DFT results

hydrogen incorporated interstitially at the coincidence phase boundary between (001)-oriented TiSi2 in the C54 structure and Ti-terminated, (111)-oriented TiN, one solute atom per 1.38 nm², matched at 7:19 surface cells, rotated by 4.2°, TiN strained by -3.1% and -3.6%, with a the shortest axis and c the longest by PBEsol (remark: the same calculation in r2SCAN missed its lab check; an idealized interface, with no sites tried inside the TiN; the host has moments that may be an artifact; the interface was relaxed in a higher electronic state; the conductor would break within itself first) => solute-induced change in the work of separation per solute atom in the Rice-Wang model, solute on the TiN side after fracture (negative = embrittling) -0.76 eV
S substituting for Al at the coincidence interface of NiAl(110) with Ta-terminated WC-type TaN(0001), one solute atom per 1.51 nm², matched at 13:20 surface cells, rotated by 16.1°, TaN strained by 1.5% and -0.6% by RPBE (remark: the same calculation in r2SCAN missed its lab check; an idealized interface, with no sites tried inside the TaN; the conductor would break within itself first) => solute-induced change in the work of separation per solute atom in the Rice-Wang model, solute on the NiAl side after fracture (negative = embrittling) -0.31 eV